Computed values

h-BN (P63/mmc), Mg–Si complex (MgB–SiB), at the measured lattice, charge 0; r²SCAN; Bader effective charge of an individual N atom at a distance of 2.9 Å from the defect center -2.18 e; Bader effective charge of an individual N atom at a distance of 3.1 Å from the defect center -2.29 e; mean QTAIM charge q(B) of 3 atoms 3.3 Å from the centre of the defect 2.22 e; mean QTAIM charge q(B) of 3 atoms 3.4 Å from the centre of the defect 2.21 e; Bader effective charge of an individual N atom at a distance of 3.5 Å from the defect center -2.27 e; Bader effective charge of an individual B atom at a distance of 3.7 Å from the defect center 2.22 e
wurtzite AlN (P63mc), S on N's site next to Si on Al's site, charge 0; r²SCAN; mean QTAIM charge q(N) of 3 atoms 2.1 Å from the centre of the defect -2.37 e; mean QTAIM charge q(Al) of 4 atoms 2.9 Å from the centre of the defect 2.38 e; Bader effective charge of an individual N atom at a distance of 3.0 Å from the defect center -2.39 e; mean QTAIM charge q(Al) of 3 atoms 3.4 Å from the centre of the defect 2.40 e; Bader effective charge of an individual Al atom at a distance of 3.5 Å from the defect center 2.39 e; mean QTAIM charge q(N) of 3 atoms 4.2 Å from the centre of the defect -2.39 e
GaN, interstitial Be atom (Be_{i}), charge +2, atom: N with 1 Be at 1.68 Å and 4 Ga at 2.03 to 2.10 Å, 1.7 Å from the defect; r²SCAN; ground-state Bader charge of N -1.84 e; Δq_Bader(N) relative to the pristine bulk -0.23 e
monoclinic HfO2 with a fluorinated (001) face carrying bridging fluorine at an areal density of 7.6 nm⁻², N atom (bonded to N) of intact adsorbed N2O, coverage 0.95 per nm²; r²SCAN on r²SCAN+rVV10 geometries (remark: one of several forms of this termination; the surface is metastable, as it has a lower form); ground-state Bader charge of N 0.54 e
β-Si3N4(0001) with 6.0 OH and 6.0 NH per nm², N atom (in C11H24HfN3; bonded to 2 C and Hf; N-C 1.45 Å, N-Hf 2.12 Å) of reacted HfCp(NMe2)3 (turned into C11H24HfN3 (with H from the slab, on O)), coverage 0.67 per nm²; r²SCAN on r²SCAN+rVV10 geometries (remark: the surface is metastable, as it has a lower form; other products may be lower); ground-state Bader charge of N -1.27 e; Bader atomic charge q(N) in the core-hole final state, hole charge counted -1.20 e; number of electrons gained by the adsorbate on core-hole formation from Bader analysis, which overestimates the charge transfer 0.10